{"compound": "tetragonal ZrCuGe2", "space_group": "P4/nmm, No. 129", "method": "OFR2", "E_form [eV atom⁻¹]": -0.51}
{"compound": "tetragonal CsRbTe", "space_group": "P42/mmc, No. 131", "method": "PBEsol", "E_form [eV atom⁻¹]": -1.00}
{"compound": "Mg2PbO4", "space_group": "Fd-3m", "method": "LDA", "remark": "doubtful: it includes the strain energy of another functional's geometry", "E_form [eV atom⁻¹]": -2.25}
{"compound": "rhombohedral TlSnF3", "space_group": "R-3, No. 148", "method": "LDA", "E_form [eV atom⁻¹]": -2.12}
{"compound": "tetragonal AgZn2Al", "space_group": "I-4m2, No. 119", "method": "PBEsol", "E_form [eV atom⁻¹]": 0.00}
{"compound": "Pd2Au3In3", "space_group": "P-62m", "method": "PBEsol", "E_form [eV atom⁻¹]": -0.34}
{"compound": "hexagonal Hf2GeN", "space_group": "P63/mmc, No. 194", "method": "LDA", "E_form [eV atom⁻¹]": -1.41}
{"compound": "rhombohedral Sc2Co3Pt", "space_group": "R-3m, No. 166", "method": "SevenNet-l3i5 (machine-learned potential)", "E_form [eV atom⁻¹]": -0.59}
{"compound": "rhombohedral Mg2Cd3S4Se", "space_group": "R3m, No. 160", "method": "r2SCAN+SOC", "E_form [eV atom⁻¹]": -1.13}
{"compound": "HfTiMn4", "space_group": "F-43m", "method": "PBEsol", "E_form [eV atom⁻¹]": -0.29}
{"compound": "orthorhombic MgPb4Se4S", "space_group": "Immm, No. 71", "method": "PET-MAD-S 1.6 (machine-learned potential)", "E_form [eV atom⁻¹]": -0.82}
{"compound": "orthorhombic Ti2MoWGe4Si4", "space_group": "C222, No. 21", "method": "PET-MAD-S 1.6 (machine-learned potential)", "E_form [eV atom⁻¹]": -0.27}
{"compound": "orthorhombic MgHg4STe4", "space_group": "Imm2, No. 44", "method": "PBEsol+D3", "E_form [eV atom⁻¹]": -0.29}
{"compound": "HfTi3Ge2", "space_group": "I4mm", "method": "HSE06", "E_form [eV atom⁻¹]": -0.66}
{"compound": "BaIrZnIn", "space_group": "R3m", "method": "vdW-DF3-opt2", "remark": "doubtful: it includes the strain energy of another functional's geometry", "E_form [eV atom⁻¹]": -0.28}
{"compound": "Ca4Ir3RhAg2", "space_group": "Cm", "method": "r²SCAN", "E_form [eV atom⁻¹]": -0.34}